DFT results

Compound; System; Functional; Mean distance from Si to 3 Ge neighbours (for the defect's Si, 64-site cell, one k-point) [Å]
germanium; As_Ge-Si_Ge associate, exp. lattice, q = +1, C3v; GGA-PBEsol; 2.413